First-principles data

| formula | symmetry | functional | remark | formation energy [eV per atom] |
|---|---|---|---|---|
| tetragonal Zn5OTe4 | #82 | HSE06 hybrid DFT | - | -0.70 |
| hexagonal Mn5Ni | #189 | MS-B86bl | - | 0.18 |
| cubic InSnSb | #216 | HSE06 hybrid DFT | - | 0.24 |
| orthorhombic Zn4SeSTe2 | #39 | PET-MAD-S 1.6+D3(BJ) (machine-learned potential) | - | -0.74 |
| monoclinic Sr2NbN3 | #15 | DFT (PBEsol) | - | -1.20 |
| SnCd3S4 | Pm | PBEsol+D3(BJ) | doubtful: it includes the strain energy of another functional's geometry | -0.53 |
| orthorhombic In3AlN2Sb2 | #38 | DFT (PBEsol) | - | 0.14 |
| hexagonal Co2B3 | #194 | r2SCAN+rVV10 | - | -0.05 |
| monoclinic K2InGaTe4 | #5 | HSE06 hybrid DFT | - | -0.79 |
| Ta3WSi2C6 | P3m1 | MACE-MPA-0 (machine-learned potential) | - | 0.06 |
| tetragonal HgVC4N4S4 | #82 | r2SCAN meta-GGA | - | 0.00 |
| tetragonal NbV5C4 | #83 | BLYP | doubtful: it includes the strain energy of another functional's geometry | -0.27 |